DFT results

Crystal  Symmetry  Case  Functional  Remark  Result  expt.
wurtzite GaN with 12.5% Mg and 12.5% Ge on the cation sublattice  -  stress-free, one quasi-random Ga36Mg6Ge6N48 cell  LDA  the same calculation in r2SCAN+rVV10 missed its lab check  optical dielectric constant normal to the c-axis 5.64; high-frequency relative permittivity ε$_∞$ along c 5.84  -
α-cristobalite SiO$_2$(101) slab terminated by 4.9 single Si–OH groups per nm² of surface  -  etch step (*O)3Si(OH) + H2O(g) + NH3(g) → (*O)2Si(OH)2 + *OH + NH3(g) (H2O breaking the Si-O back bond, with NH3 as the proton's relay), 1.63 nm² cell  r²SCAN+rVV10  -  position of the slab's highest filled level prior to reaction, with the vacuum level set to zero -8.31 eV; lowest unoccupied level of the slab relative to the vacuum level before reaction -1.59 eV; slab HOMO energy vs. vacuum after reaction, with any gas-phase product removed -8.13 eV; E$_{LUMO}$ of the reacted slab (E$_{vac}$ = 0, any gas product removed) -1.65 eV  -
diamond cubic silicon  #227  Re interstitial, net spin 1 μB at charge 0 and 2 μB at charge -1  DD-r²SCAN  the spin is unsure  transition level ε(-/0) measured from the VBM 1.01 eV; transition level ε(-/0) measured down from the CBM 0.14 eV  Si (Fd-3m): defect level below the conduction band 0.07 eV (for Re, acceptor, probably interstitial)
m-hafnium oxide  -  Ir interstitial, charge -1  r²SCAN  -  QTAIM charge of a single Hf atom 2.8 Å away from the defect centre 2.58 e; mean Bader charge on the 2 O atoms in the lower-valued of 2 groups at 2.9 Å from the defect centre -1.33 e; q$_{Bader}$(O) for one atom 2.9 Å from the defect center (higher of 2 distinct values at this distance) -1.29 e; QTAIM charge of a single Hf atom 2.9 Å away from the defect centre 2.61 e; QTAIM charge of a single O atom 3.0 Å away from the defect centre -1.35 e; QTAIM charge of a single O atom 3.1 Å away from the defect centre -1.30 e  -
p(2×2)-O/Ir(111) (0.25 ML, fcc hollow)  -  C atom (in CH3Cl2Si; bonded to 3 H and Si) of reacted SiMeCl3 (split into CH3Cl2Si (on Ir and O) and Cl (on Ir)), coverage 0.98 per nm²  RPBE ΔSCF on r²SCAN+rVV10 geometries  its lab check passed, but had no case like this; other products may be lower  C 1s XPS peak position on a Fermi-referenced binding-energy scale calibrated with one measured line 283.86 eV  -
XeF$_2$ on the bare rhodium (111) surface  -  coverage 1.01 per nm², reacted: split into Xe (on Rh) and 2 × F (on Rh), 2 Xe-F bonds opened  r²SCAN+rVV10  this method missed its lab check  reaction energy for chemisorption from the gas, with reaction at the surface (negative = exothermic) -4.67 eV  -
aqueous cleavage of the Si-H bond of Si(SiH3)(PH2)(OH)-H (a cluster model of silicon with phosphorus) by water  -  3 further explicit waters, in pure water, associative path  PBE0-D3(BJ)/SMD//B3LYP-D4  this method missed its lab check  relative Gibbs energy of the pre-reactive complex (25 °C, separated reactants as zero) 6.8 kJ/mol; relative Gibbs energy of the intermediate adduct (25 °C, separated reactants taken as zero) 76.1 kJ/mol; Gibbs energy change from the separated reactants to transition state 2 (Si–H bond scission accompanied by hydrogen transfer) at 25 °C 86.3 kJ/mol; relative free energy of the product complex (PC) at 25 °C, with the sum of the isolated reactants set to zero -60.1 kJ/mol  -
clean Co(0001)  -  tetrakis(dimethylamido)hafnium adsorbed on a full inhibitor layer of acetic acid (bound by AcOH → C2H3O2* + ½ H2; 6.8 per nm²), less one molecule per cell,, 1.47 nm² cell, gas at 10 Pa  transition-state theory on rev-vdW-DF2//r²SCAN+rVV10  not checked against measurements; the inhibitors move aside, over an unknown barrier; with estimated vibrations  log10 of the equilibrium fractional coverage of the molecular (non-dissociated) precursor state at 250 °C, ignoring its reactions -9.1  -